First-principles data

We ran r²SCAN+rVV10 with PBEsol's Born charges and ε∞ on RP-structured Ba$_3$Zr$_2$O$_7$ ((001) film at -2% biaxial strain, space group Ccce, the ideal Ruddlesden-Popper cell's axes a ≤ b, single domain at 0 K and fixed strain) (remark: not checked against measurements) and found that its mean static permittivity is 29.8, its static permittivity normal to the film is 26.4, its static permittivity along a is 31.6, its static permittivity along b is 31.6 and its static permittivity along c is 26.4.
When the band of the umbrella of SiH3 bonded to Ge (one mode per cell) at the reacting site after the step SiH4(g) → SiH3* + H* (at neighbouring atoms of two dimers in one row (bare Si and bare Ge)) on clean 2×1-reconstructed Si(001) surface (in-plane cell area of 2.4 nm²) is calculated with PBEsol (remark: the product may have lower forms), the harmonic wavenumber is 798 cm-1.